(11-20)-oriented trigonal ordered InP0.5As0.5 surface (space group #156), 6.3 Å thick film / HSE06@PBE / electron affinity (EA) 4.02 eV